ErAu4 (I4/m) by r²SCAN-L → calculated band-gap energy 0.00 eV
La2IrPt3Si4 (P-4m2), Pd replacing Pt (Pd(Pt)) (4-fold site), 1 in 12 by DFT-r2SCAN → ΔE_sub 0.41 eV
MgCdHg3O5 (Cm) by MACE-MPA-0 (machine-learned potential) → E_form -0.92 eV/atom
Ba4O3 (P-43m), Cs substituting for Ba, 1 in 16 by DFT-PBEsol (remark: doubtful: the moment doesn't fit the electron count, so bands are partly filled on this k-mesh) → cell spin magnetic moment 0.782 Bohr magnetons, highest spin magnetic moment among all atomic sites 0.016 Bohr magnetons
Ni5Si (P-62m), (10-10) surface, 7.3 Å film by DFT-r2SCAN → work function 4.56 eV
Ca2Sn2TeSeO12 (C2) by DFT-r2SCAN → calculated density 5.051 g/cm³, average nearest-neighbor distance ⟨d_NN⟩ 1.950 Å, lattice parameter a 11.29 Å, b-axis length 9.024 Å, unit cell dimension c 5.204 Å, β (conventional cell) 117.4 °
In3Al3PAs5 (Pm), S replacing As (S(As)) (site 3 of 5), 1 in 10 by DFT-PBEsol → ΔE_sub -0.12 eV
ordered Ta0.6Nb0.4C (Immm), (010) surface, 6.7 Å film by DFT-PBEsol → work function 3.58 eV
BaMgRu2O8 (I-4) by AM05 → density of states N(E) averaged over approximately E_F ± 0.4 eV 0.542 states/eV per atom, spin polarization near E_F 5.38 %, highest spin magnetic moment among all atomic sites 0.875 Bohr magnetons
Ir2Pd3 (R-3m), (10-11) surface, 7.1 Å film by DFT-PBEsol → density of states N(E) averaged over approximately E_F ± 0.2 eV 1.390 states/eV per atom
AuAl8 (I4/mmm) by MACE-MPA-0 (machine-learned potential) → E_form -0.06 eV/atom
As2SSe2 (C2/m), Cd replacing As (Cd(As)) (6-fold site), 1 in 12 by rVV10 → calculated max. energy gap near E_F 0.749 eV, calculated electronic gap between occupied and empty levels 0.000 eV [experiment: undoped As2SSe2 (amorphous): optical gap = 1.62 eV (298 K, photon energy where absorption coefficient is about 8 cm-1, optical transmission)]
BaMgAg2V2O8 (P-3) by SOGGA (remark: doubtful: it includes the strain energy of another functional's geometry) → E_form -2.13 eV/atom
SrRh3Zn2 (P6/mmm) by r²SCAN+SOC → average volume per atom 17.4 Å3/atom
LiAuC2 (P-6m2) by TASK → calculated band-gap energy 1.94 eV
LaZnSbS (R-3m), Hf replacing La (Hf(La)), 1 in 8 by r²SCAN+SOC (remark: doubtful: it includes the strain energy of another functional's geometry) → ΔE_sub 2.87 eV